[PET-MAD-S 1.6 (machine-learned potential)] V8Mo3 (C2/m, no. 12), (001) face, d_slab = 11.3 Å: surface energy = 3.24 J/m²
[r2SCAN] Mg3Y3IrPt2 (P31m, no. 157), neutral Mg-on-Y antisite defect (MgY), cell size N_atoms = 27: mean outward shift of the defect site's first shell of neighbours = -0.029 Å, largest shift of a host atom = 0.111 Å
[r2SCAN] Hf2TiAl3 (P63/mmc), (10-10) surface, 9.2 Å film: work function = 3.98 eV
[r²SCAN+SOC] D022 TaPd3 (I4/mmm), Ag substituting for Pd (site 2 of 2), 1 in 27 (remark: doubtful: it includes the strain energy of another functional's geometry): substitution energy = 1.20 eV
[HSE06+D3(BJ)] In4Se3S (R3m, no. 160), Sn atom occupying an In lattice site (SnIn) (site 1 of 4), 1 of 16 replaced: calculated gap between filled and empty levels = 0.000 eV
[r²SCAN+SOC] MgY2S3 (I4/mmm, no. 139): density of states within about 0.2 eV of the Fermi level = 0.257 states/eV per atom
[OFR2] gadolinium indate (GdInO3) (P6_3cm, no. 185), Ag atom occupying an In lattice site (AgIn), 1 of 6 replaced (remark: doubtful: it includes the strain energy of another functional's geometry): substitution energy = 4.21 eV
[BEEF-vdW] IrNiSn4 (P4/mmm), (101) surface, 10.9 Å film: work function = 4.44 eV
[r²SCAN+D4] silica (SiO2) (C2/m, no. 12), Ga atom occupying a Si lattice site (GaSi) (site 2 of 3), 1 of 12 replaced: net spin moment of the cell = 1 μB, largest spin moment on one atom = 0.195 μB
[HSE06] YRuAl11 (P-1, no. 2), neutral Y-on-Al antisite defect (YAl) (next to 10 Al), cell size N_atoms = 26: density of states within about 0.4 eV of the Fermi level = 0.352 states/eV per atom
[r2SCAN] Ga3PAsSb (Cm, no. 8), Bi atom occupying a Sb lattice site (BiSb) (site 2 of 2), 8.33% Bi doping: lattice constant a = 21.12 Å, lattice constant b = 4.058 Å, lattice constant c = 6.688 Å, mean distance from the doped site to its 4 nearest neighbours = 2.644 Å, change in volume per atom = 0.336 %
[PBEsol] AgCuCdSiTe4 (I-4): bulk modulus = 52 GPa
[SCAN+rVV10] Mn2Al (I4/mmm, no. 139), Re atom occupying a Mn lattice site (ReMn), 1 of 18 replaced: density of states within about 0.4 eV of the Fermi level = 0.783 states/eV per atom
[r2SCAN] MgZn2Te3 (Cmc2_1, no. 36), (010) face, d_slab = 11.4 Å: surface energy = 0.36 J/m²
[rev-vdW-DF2] AuAsSe (Pca2_1, no. 29): formation energy = -0.04 eV per atom
[optB88-vdW] CaNbB4, (11-20)-oriented film, approximately 8 Å thick, with Ba on the outermost Ca sites: density of states within about 0.2 eV of the Fermi level = 0.395 states/eV per atom